crystal; symmetry; case; method; remark; result
dissociative electron attachment to gas-phase Rh(OH)₃ producing Rh(OH)₂⁻ and OH; -; -; ωB97M-V//ωB97X-D3(BJ); not checked against measurements; thermochemical threshold energy at 0 K 0.60 eV
rearranged, initially bare β-Si₃N₄(0001) with 2.0 N/nm² each replaced by 3 F; -; periodic surface cell, 1.50 nm² in area; r2SCAN+rVV10; a rebuilt layer, which a real surface needn't reach; "mean Bader charge (added F bonded to 1 Si) -0.86 e; mean F-Si bond length (added F bonded to 1 Si) 1.572 Å"
amorphous Al₂O₃ with 7.2 OH/nm²; -; "HfCl4 adsorbed on a full inhibitor layer of acetic acid (bound by AcOH + OH* → C2H3O2* + H2O; 5.4 per nm²), at a gas pressure of 10 Pa, in a 1.11 nm² simulation cell"; transition-state theory on r2SCAN+rVV10; "not checked against measurements; one patch of a glass that a learned potential made; the reference layer relaxed to a lower form; the slab has a lower form; with estimated vibrations"; log10 of the equilibrium fractional coverage by the intact molecule, ignoring reactions (250 °C) 0.0
alpha-quartz silicon(IV) oxide; #154; selenium dopant on an oxygen site, charge -1, spin 1/2, about C1 symmetry, nucleus: O with 2 Si at 1.60 to 1.69 Å, 1.69 Å from the atom with the most spin; PBEsol on HSE06 geometries; this charge is never the stable one; "isotropic ¹⁷O hyperfine coupling a -99.9 MHz; axial ¹⁷O hyperfine coupling b (A∥ = a + 2b) -15.9 MHz; quadrupole coupling eQVzz/h of ¹⁷O -3.93 MHz; net spin on the atom (in its Voronoi cell) 0.113 electrons"
scandium trialuminide; #221; interstitial oxygen (Oᵢ) diffusion; PBEsol + harmonic transition-state theory on rescaled r2SCAN geometries and vibrations; not checked against measurements; "log10 of the diffusivity in m²/s (100 °C) -12.3; log10 of the diffusivity in m²/s (400 °C) -9.7; log10 of the diffusivity in m²/s (800 °C) -8.5; activation energy of diffusion (Arrhenius slope at 400 °C) 0.42 eV; log10 of the diffusion prefactor D0 in m²/s (400 °C) -6.5"
ion-pair production in the gas phase (e + W(CO)₂(N₂) → N₂⁺ + W(CO)₂⁻ + e); -; -; ωB97M-V//ωB97X-D3(BJ); "not checked against measurements; unsure, as CCSD(T) disagrees; spin-contaminated"; thermochemical threshold energy at 0 K 15.57 eV
dissociation of Al(CH₃CH(CH₂)CH₃)2(Cp)* into Al(CH₃CH(CH₂)CH₃)(Cp)* and CH₃CH(CH₂)CH₃* on Al/Ni-terminated NiAl(110); -; -; rev-vdW-DF2; this method puts whole depositions too far uphill; reaction energy (each species adsorbed separately) -0.20 eV
Σ3 (111)[1-10] symmetric tilt grain boundary in fcc Ir; -; cutoff 450 eV, 12-site bicrystal, shortest transverse dimension 2.7 Å, GBs spaced 13 Å, strained in tension along the normal at 0 K with transverse lattice vectors frozen; DFT-r2SCAN; "not checked against measurements; usually a few % past an instability"; ideal tensile strength (the highest normal stress) 47.9 GPa
clean (100) face of TiN versus amorphous Si₃N₄ carrying 4.3 NH₂ and 4.3 NH groups per square nanometer; -; "initial uptake of tricarbonyl(2,3-dimethylbutadiene)ruthenium after the inhibitor butanal (100 Pa; a full layer wherever it stays), under 10 Pa of precursor"; transition-state theory on r2SCAN+rVV10 (no better than guessing on published processes); "this method missed its lab check on sticking probabilities; first steps on ideal surfaces, not a film's selectivity; one patch of a glass that a learned potential made; the limits are for a further step that takes 1 s or no time; the slab has a lower form; this approach missed its lab check on selectivity; uptake on TiN(100) is rough"; "lower limit of log10 of the uptake rate on TiN(100) over that on Si3N4 (150 °C) -19.7; lower limit of log10 of the uptake rate on TiN(100) over that on Si3N4 (250 °C) -16.5; lower limit of log10 of the uptake rate on TiN(100) over that on Si3N4 (350 °C) -14.4; upper limit of log10 of the uptake rate on TiN(100) over that on Si3N4 (150 °C) -18.2; upper limit of log10 of the uptake rate on TiN(100) over that on Si3N4 (250 °C) -15.2; upper limit of log10 of the uptake rate on TiN(100) over that on Si3N4 (350 °C) -13.1"
non-crystalline In–Ga–Zn oxide with [In]:[Ga]:[Zn] = 1:1:2; -; "O atom (of a hydroxyl; neighbours Ga at 1.85 Å (which has 4 O), In at 2.36 Å (4 O), In at 2.44 Å (5 O); H at 0.984 Å; 0.98 Å from the defect) at interstitial H (charge -1; as a hydroxyl; nearest metals Ga at 2.4 Å, In at 2.7 Å, In at 2.8 Å, Zn at 3.0 Å and In at 3.0 Å)"; HSE06 on r2SCAN geometries; "such values missed their lab check; a learned potential made the glass; it may ionize in a larger cell; metals trap two of the electrons, and in HSE06 such forms are almost never as stable as charge +1; includes a lasting rearrangement of the glass"; "quadrupole coupling C_Q of ¹⁷O -5.65 MHz; field-gradient asymmetry η 0.52"
the reaction Ti(NH)* → Ti* + NH* on N/Ti-terminated TiN(100); -; -; harmonic transition-state theory on r2SCAN+rVV10//rev-vdW-DF2; the same calculation in rev-vdW-DF2 missed its lab check on barriers; "log10 of the forward rate constant in s⁻¹ (200 °C) -11.3; log10 of the forward rate constant in s⁻¹ (300 °C) -7.2; log10 of the forward rate constant in s⁻¹ (400 °C) -4.3; log10 of the backward rate constant in s⁻¹ (300 °C, per site at unit coverages) 12.1"
reaction of H₃PO₄ with Si(OSiH₃)₃–OH (model compound for SiO₂) that cleaves the Si–O linkage in aqueous solution; -; associative alternative to the lowest reaction path identified, at 1 M etchant with 3 more explicit waters; LC-ωPBE-D3(BJ)/SMD//B3LYP-D4; this method missed its lab check; Gibbs energy barrier at 25 °C (largest rise from the reactants or any minimum reached first) 72.1 kJ/mol
gas-phase dissociative ionization e⁻ + NMe2Pr → (CH3)2NCH2CH2⁺ (rearranged) + CH3 + 2 e⁻; -; parent molecule: N,N-dimethylpropylamine; r2SCAN-D4//ωB97X-D3(BJ); -; thermochemical threshold energy at 0 K 8.19 eV
4H-carborundum; #186; ruthenium dopant on a carbon site, Wyckoff 2a site, 4-fold coordinated by Si, mean neighbour distance 1.89 Å; r2SCAN with HSE06 band edges; -; "zero phonon line (electron capture at charge +1) 2.19 eV; relaxation energy (electron capture at charge +1) 0.61 eV; mean phonon energy (electron capture at charge +1) 60 meV; classical barrier to nonradiative capture (electron capture at charge +1) 1.01 eV; emission width at 300 K (electron capture at charge +1) 0.50 eV"
the gas-phase ion-pair formation e⁻ + SnCl2(OH)2 → SnCl(OH)2⁺ + Cl⁻ + e⁻; -; -; r2SCAN-D4//ωB97X-D3(BJ); not checked against measurements; thermochemical threshold energy at 0 K 8.38 eV
gas-phase ion-pair formation e⁻ + MoCp(NH2)2 → Mo(NH2)2⁺ + Cp⁻ + e⁻; -; -; B2GP-PLYP-D3(BJ)//ωB97X-D3(BJ); "not checked against measurements; a ground state's spin is unsure"; thermochemical threshold energy at 0 K 8.52 eV
the reaction SiHCl2* → SiCl2* + H* on Si-terminated C49-TiSi2(021) (axes a < c < b); -; -; rev-vdW-DF2; -; "Si-H distance in the transition state (breaking bond) 2.22 Å; magnitude of the transition state's imaginary frequency (rigid slab) 247 cm-1; net Bader charge on the adsorbate in the transition state -0.80 e; zero-point correction to the forward barrier -0.08 eV"
loss of one H atom from adsorbed CH₂CCHC(CH₂)O to the Mo(110) surface, leaving CH₂C(O)CHCCH* and H*; -; -; harmonic transition-state theory on RPBE//rev-vdW-DF2; -; "log10 of the forward rate constant in s⁻¹ (200 °C) 9.3; log10 of the forward rate constant in s⁻¹ (300 °C) 10.0; log10 of the forward rate constant in s⁻¹ (400 °C) 10.5; log10 of the backward rate constant in s⁻¹ (300 °C, per site at unit coverages) 2.8"
gas-phase ion-pair formation e⁻ + CF3C≡CH → CF2CCH⁺ + F⁻ + e⁻; -; parent molecule: 3,3,3-trifluoropropyne; r2SCAN-D4//ωB97X-D3(BJ); not checked against measurements; thermochemical threshold energy at 0 K 9.69 eV
reaction CH₃C(O)₂CHC(CH₃)O* + O* → CH₃C(O)₂CHC(CH₂)O* + OH* on the Rh(211) surface; -; -; harmonic transition-state theory on optB88-vdW//rev-vdW-DF2; the same calculation in rev-vdW-DF2 missed its lab check on barriers; "log10 of the forward rate constant in s⁻¹ (200 °C, per site at unit coverages) 2.8; log10 of the forward rate constant in s⁻¹ (300 °C, per site at unit coverages) 4.4; log10 of the forward rate constant in s⁻¹ (400 °C, per site at unit coverages) 5.6; log10 of the backward rate constant in s⁻¹ (300 °C, per site at unit coverages) 0.2"
gas-phase dissociative electron attachment e⁻ + RhH(chd) → RhH⁻ + chd; -; chd: 1,3-cyclohexadiene; B2GP-PLYP-D3(BJ)//ωB97X-D3(BJ); "not checked against measurements; spin-contaminated"; thermochemical threshold energy at 0 K 1.86 eV
bulk bcc Cr; -; at zero stress; r2SCAN+rVV10; not checked against measurements; lattice constant a 2.820 Å
Ti in place of one Si atom in the top plane of the Si-terminated MnP-type RhSi(011) surface; -; lattice parameters b < a < c; rev-vdW-DF2; -; "height of Ti above the clean surface's top atoms 0.40 Å; displacement of Ti from the lattice site 0.41 Å; distance from Ti to the nearest Rh 2.49 Å; distance from Ti to the nearest Si 2.73 Å; Bader charge of Ti 1.21 e; largest displacement of a host atom 0.15 Å"
gaseous TiCl4(SMe2)⁻; -; doublet, anion of: tetrachloro(dimethyl sulfide)titanium; ωB97X-D3(BJ); -; "highest Hirshfeld spin population on one Cl atom 0.03; Hirshfeld spin population on the dimethyl sulfide ligand 0.01"
elemental silicon; -; complex formed by the hydrogen interstitial and substitutional zinc, N↑ − N↓ equivalent to 1 μB at q = 0 and 0 μB at q = -1; HISS; such values missed their lab check; "vertical emission energy if radiative (electron capture at charge 0) 0.81 eV; vertical photoionization energy (electron release from charge -1) 1.18 eV; vertical emission energy if radiative (hole capture at charge -1) 0.24 eV; vertical photoionization energy (hole release from charge 0) 0.62 eV"
the gas-phase dissociative electron attachment e⁻ + HfCl3(NEtMe) → HfCl3 + NEtMe⁻; -; -; PBE0-D3(BJ)//ωB97X-D3(BJ); not checked against measurements; thermochemical threshold energy at 0 K 3.62 eV
platinum dialuminide; #225; CaF2-type, under uniaxial tensile stress along [110]; DFT-r2SCAN; -; "true tensile stress (at 1% tensile strain) 1.33 GPa; true tensile stress (at 2.5% tensile strain) 3.53 GPa; true tensile stress (at 5% tensile strain) 7.57 GPa; true tensile stress (at 7.5% tensile strain) 11.8 GPa; true tensile stress (at 10% tensile strain) 15.6 GPa; true tensile stress (at 12.5% tensile strain) 19.0 GPa"
YZnGe; #194; r2SCAN-relaxed structure; r2SCAN + Boltzmann transport with a constant mean free path; "this method missed its lab check; the mean Hall coefficient's sign depends on the scattering that is assumed; the bands' parts of the mean Hall coefficient nearly cancel, so unequal scattering could change even its sign"; "ordinary weak-field Hall coefficient at 295 K (negative if electron-like) (field along a) -6.75 ×10⁻¹⁰ m³/C; ordinary weak-field Hall coefficient at 295 K (negative if electron-like) (field along c) -3.90 ×10⁻¹⁰ m³/C; ordinary weak-field Hall coefficient at 295 K (negative if electron-like) (averaged over directions) -5.80 ×10⁻¹⁰ m³/C"
gas-phase dissociative ionization e⁻ + P(tBu)Cl2 → PCl2 + tBu⁺ + 2 e⁻; -; -; ωB97M-V//ωB97X-D3(BJ); not checked against measurements; thermochemical threshold energy at 0 K 9.40 eV
unsupported (001) nanosheet comprising 3 cationic layers of m-ZrO₂ (P21/c); -; before adsorption; r2SCAN+rVV10; "not checked against measurements; it may have no barrier to the lower form; only metastable"; "surface stress along the cell's 5.13 Å edge (positive if tensile) 2.04 N/m; surface stress perpendicular to the cell's 5.13 Å edge (positive if tensile) 2.00 N/m; magnitude of the shear surface stress along the cell's 5.13 Å edge 3.71 N/m"
alpha-gallia; -; iron dopant on a gallium site; DFT-HSE06; -; "distance from the Fe atom to its nearest neighbour, O (charge +2) 1.79 Å; displacement of the Fe atom from the lattice site (charge +2) 0.13 Å; distance from the Fe atom to its nearest neighbour, O (charge +1) 1.83 Å; displacement of the Fe atom from the lattice site (charge +1) 0.06 Å; distance from the Fe atom to its nearest neighbour, O (charge 0) 1.94 Å; displacement of the Fe atom from the lattice site (charge 0) 0.03 Å"
Ge–Si bond oxidation in GeH₂(SiH₃)-SiH₃ (SiGe cluster model) by aqueous H₂O₂; -; 1 M etchant plus 3 more explicit water molecules, one-step oxidation channel, not the lowest channel identified; ωB97M-V/SMD//B3LYP-D4; "this method missed its lab check; ωB97M-V's barriers for Ge and SiGe are far above those from measured etch rates"; Gibbs energy barrier at 25 °C (largest rise from the reactants or any minimum reached first) 141.1 kJ/mol